First-principles data

Crystal, System, Functional, Remark, log10 of the relative uptake rate on Ru(0001) versus AlN at 150 °C, log10 of the relative uptake rate on Ru(0001) versus AlN at 250 °C, log10 of the relative uptake rate on Ru(0001) versus AlN at 350 °C
clean (0001) surface of ruthenium versus AlN(0001) with 3/4 ML of NH2 and 1/4 ML of NH3 bound atop the surface Al atoms, "initial uptake of tricarbonyl(trimethylenemethane)ruthenium after the inhibitor (dimethylamino)trimethylsilane (100 Pa; a layer with a one-molecule gap in each cell wherever it stays), gas-phase precursor at a pressure of 10 Pa", transition-state theory on optB88-vdW//r2SCAN+rVV10 (no better than guessing on published processes), "r2SCAN+rVV10 missed its lab check on sticking probabilities; first steps on ideal surfaces, not a film's selectivity; this approach missed its lab check on selectivity; uptake on AlN may be too low; uptake on Ru(0001) may be too high", 16.9, 14.4, 12.6